GFN1-xTB (tight binding) gives AlB7P8 in #187 (at p = 4.5 GPa) a calculated energy band gap of 0.00 eV.